We ran r²SCAN on a monoclinic RhPd6Ag7Zn6(0 0 1) slab (Cm, monoclinic) (slab: large) and found that its adsorption energy of OH by r2SCAN is -0.37 eV, its adsorption energy of OOH by r2SCAN is 3.20 eV and its adsorption energy of OH less that of OOH by r2SCAN is -3.56 eV.